Computed values

Calculations on Zn on the Ga site in InGaO3 [No. 161] (doped with 25% zinc) with WC yield a calculated max. energy gap near E_F of 1.543 eV and a calculated HOMO-LUMO energy gap ΔE_HL of 0.000 eV. Measurements on undoped InGaO3 (β-Ga2O3 type, C2/m) find a band gap of 3.3 eV (approximate).
With DFT (LDA), we obtain for NbWS4 [No. 8] (remark: doubtful: it includes the strain energy of another functional's geometry) a formation energy from the elements of -1.13 eV/atom.
Calculations on a two-dimensional (2D) nanosheet of ordered InSe0.5S0.5 [No. 12] (1 ML) with MACE-MPA-0 (machine-learned potential) (remark: doubtful: it includes the strain energy of another functional's geometry) yield a formation energy from the elements of -0.48 eV/atom.
With HSEsol, we obtain for InGaAl4P6 [No. 21] a calculated max. energy gap near E_F of 2.204 eV and a calculated HOMO-LUMO energy gap ΔE_HL of 2.204 eV.
Calculations on the (100) surface of tetragonal ZrO2 (8.9 Å slab) with DFT-PBE (remark: doubtful: it includes the strain energy of another functional's geometry) yield a surface energy per unit area of 1.29 J/m². Experimentally, ZrO2 (tetragonal, P42/nmc) has a mean surface energy of 0.9 J/m² (powder, nanostructure, surface enthalpy, nanocrystalline, area from XRD crystallite size, oxide melt solution calorimetry).
With PET-OMAD-S (machine-learned potential), we obtain for TiSnAs2Te2 [No. 44] a bulk modulus of 59 GPa.
Calculations on the (100) surface of ThRh2Si2 [No. 139] (8.1 Å slab) with r²SCAN+SOC yield a work function Φ of 4.11 eV.
With PET-OMat-S (machine-learned potential), we obtain for HfTaSi [No. 38] a bulk modulus of 155 GPa.